According to r2SCAN, CdHg2S2Se (Cmc2_1, no. 36) has an energy of formation of -0.42 eV per atom.

According to PBEsol, BaCuO4 (P-1, no. 2) has an elastic Debye temperature of 265.5 K.

According to HSE12s, the (11-20) surface of Cr2AlC (R-3m) (5.6 Å film) (remark: doubtful: it includes the strain energy of another functional's geometry) has a surface energy of 1.37 J/m².

According to HISS, substitutional P on the N site (P_N) (3-fold site) in Ca3N8Nb3Ta (R-3m, no. 166) (dopant: P, 12.5%) has a density of states within about 0.4 eV of the Fermi level of 0.176 states/eV per atom.

According to SCAN+rVV10, the (010) GaHf5 surface (Cmmm, no. 65) (6.5 Å thick layer) (remark: doubtful: it includes the strain energy of another functional's geometry) has a surface energy of 2.22 J/m².

According to PBEsol, a neutral N vacancy (V_N) (site 1 of 5) in ordered In0.8Ga0.2N (R3m, no. 160) (30-atom supercell) (remark: doubtful) has a net spin moment of the cell of 0.250 μB and a largest spin moment on one atom of 0.018 μB.

According to HSE06, a neutral Ir vacancy in CaIrNi (C2/m) (36-atom cell) has a density of states within about 0.4 eV of the Fermi level of 0.452 states/eV per atom.

At the PBEsol level, Cs2TlCl5 (I4mm) shows an elastic Debye temperature of 83.99 K.

According to r2SCAN+rVV10, substitutional Sn on the Bi site (Sn_Bi) in BiCa2O6Sb (R3, no. 146) (1 of 4 replaced) has a net spin moment of the cell of 1 μB and a largest spin moment on one atom of 0.190 μB.

At the AM05 level, the (10-10) Ba2S3Sr surface (P-3m1, no. 164) (7.6 Å thick layer) shows a surface energy of 0.92 J/m².

According to PBEsol, substitutional Mg on the Ti site (Mg_Ti) in CoIrSiTi (F-43m, no. 216) (dopant: Mg, 12.5%) (remark: not the ground state) has a density of states within about 0.4 eV of the Fermi level of 0.492 states/eV per atom, a spin polarisation near the Fermi level of 8.75 %, a net spin moment of the cell of 13.98 μB and a largest spin moment on one atom of 1.315 μB.

According to r2SCAN, the (010) surface of Sc2HfNiCu2Al3 (Amm2) (17.9 Å film) has a density of states within about 0.2 eV of the Fermi level of 0.546 states/eV per atom.

According to HSE06, the (101) Ga4V2Zr surface (I4/mmm, no. 139) (4.0 Å thick layer) (remark: doubtful: it includes the strain energy of another functional's geometry) has a surface energy of 1.60 J/m².

At the HSE06 level, AlAs2Ga5PSb3 (Cm, no. 8) shows a calculated band gap of 0.79 eV.

At the r2SCAN level, FeRuSnZr (F-43m, no. 216) shows an energy of formation of -0.32 eV per atom.

According to MACE-MPA-0 (machine-learned potential), Ge4Hf3NbPt4 (Pm, no. 6) has a volume of 16.8 Å³ per atom.

According to r2SCAN, As4Bi3SbSc4Y4 (R3m, no. 160) has an energy of formation of -1.36 eV per atom.

According to revTPSS, SrMg2Zn2O5 (C2/m) has a calculated band gap of 2.04 eV.

According to WC, a sheet of Li2TeI6 has an ionization potential of 6.40 eV.

According to HISS, O8SiSrV2 (P-3, no. 147) has a calculated band gap of 5.34 eV.

According to r2SCAN, the (100) surface of Pb4Se3Te (Imm2) (12.4 Å film) has an ionization potential of 4.53 eV.

At the HSE12 level, Cd4HgS6Zn (Cm, no. 8) shows a median energy of the optical transitions of 7.136 eV.

According to HSE06, the (11-20) Cd2P2Ra surface (P-3m1, no. 164) (8.8 Å thick layer) has a calculated band gap of 1.20 eV.

According to HSE06, the (101) AuCo2Hf2 surface (P4/mbm, no. 127) (10.2 Å thick layer) has a work function of 3.67 eV.

At the r2SCAN level, neutral antisite Cr on the Rh sublattice (Cr_Rh) (site 2 of 2) in CrMnRh6 (P-6m2, no. 187) (24-atom supercell, referenced to the pure elements) shows a defect formation energy of 0.32 eV.

According to r2SCAN, substitutional Mn on the Ir site (Mn_Ir) in Ca4IrO6 (R-3c, no. 167) (1 of 4 replaced) has a net spin moment of the cell of 6 μB and a largest spin moment on one atom of 2.623 μB.

At the vdW-DF2 level, Ge2SbSr5 (Fmmm, no. 69) shows a density of states within about 0.4 eV of the Fermi level of 0.336 states/eV per atom.

According to PET-OMat-S (machine-learned potential), O6Ta2Zn (C2/m, no. 12) has a bulk modulus of 113 GPa.

At the PET-OMat-S (machine-learned potential) level, the (010) Au3Pd2Sn2 surface (C2/m, no. 12) (8.7 Å thick layer) shows a surface energy of 0.87 J/m².

According to rev-vdW-DF2, Ba2Ge2MgZn (C2/m, no. 12) has a density of states within about 0.4 eV of the Fermi level of 0.362 states/eV per atom.

At the HISS level, the (100) O6PtSr2Ti surface (I4/m, no. 87) (5.5 Å thick layer) shows a calculated smallest direct gap of 2.968 eV.

At the r2SCAN level, S2Sc5 (C2/c, no. 15) shows a volume of 20.3 Å³ per atom.